At the PET-OMAD-S (machine-learned potential) level, the point defect Ta_Mo (q = 0) (site 3 of 3) in ordered Ta0.2Nb0.8Mo (No. 123) (40-atom cell, μ_i = μ_i(pure element)) shows a defect formation enthalpy ΔH_f of 0.23 eV. At the r²SCAN+D3(BJ) level, the point defect B_Al (q = 0) in Ga3Al2B3P8 (No. 16) (32-atom cell, μ_i = μ_i(pure element)) shows a defect formation enthalpy ΔH_f of 0.90 eV. At the r²SCAN level, a neutral Sc-on-Ru antisite in Sc3RuAl2 (P4/mmm) (24-atom cell, from the pure elements) shows a defect formation enthalpy ΔH_f of 2.43 eV. At the r²SCAN level, the point defect Cu_Al (q = 0) (next to 8 Al, 1 Mo and 3 Ta) in TaMoCuAl8 (No. 8) (33-atom cell, μ_i = μ_i(pure element)) shows a defect formation enthalpy ΔH_f of 0.56 eV. At the SevenNet-l3i5 (machine-learned potential) level, the point defect As_i (q = 0) in CrAsSe (No. 29) (24-atom cell, μ_i = μ_i(pure element)) shows a defect formation enthalpy ΔH_f of 1.41 eV. At the r²SCAN level, the point defect O_i (q = 0) in PtPd3Al3Ge (No. 146) (32-atom cell, μ_i = μ_i(pure element)) shows a defect formation enthalpy ΔH_f of -1.03 eV. According to GGA-PBEsol, the point defect V_Ir (q = 0) in Ru2IrNiAl4 (No. 166) (32-atom cell, μ_i = μ_i(pure element)) has a defect formation enthalpy ΔH_f of 2.65 eV. At the GGA-PBEsol level, the point defect V_O (q = 0) in LaTa4O12 (No. 229) (34-atom cell, μ_i = μ_i(pure element)) shows a defect formation enthalpy ΔH_f of 0.56 eV.